We ran r2SCAN on a sheet of SnHfS2Se2 and found that its mean nearest-neighbour distance is 2.579 Å, its height difference Δz between the highest and lowest atoms is 3.030 Å, its unit-cell edge length a is 3.718 Å, its b is 6.540 Å and its avg. NN distance at the Hf site (6 neighbors) is 2.624 Å.

We ran PBEsol on rhombohedral FeF3 (+1.12% [11-20]/[1-100] shear strain) and found that its mean nearest-neighbour distance is 1.934 Å, its smallest first-neighbour distance of fluorine is 1.932 Å and its maximum distance from F to its first-shell neighbors is 1.938 Å.

We ran PBEsol on InAuO (space group Cmme, orthorhombic) (under biaxial strain of -3% in the (100) plane, other dimensions fixed) and found that its mean nearest-neighbour distance is 2.087 Å, its smallest first-neighbour distance of gold is 2.007 Å and its maximum distance from Au to its first-shell neighbors is 2.007 Å.

When Be3ZnO3Se (space group Pm, monoclinic) (+1.5% axial strain along [100] at fixed cross-section) is calculated with PBEsol, the mean nearest-neighbour distance is 1.737 Å, the smallest first-neighbour distance of selenium is 2.169 Å and the maximum distance from Se to its first-shell neighbors is 2.780 Å.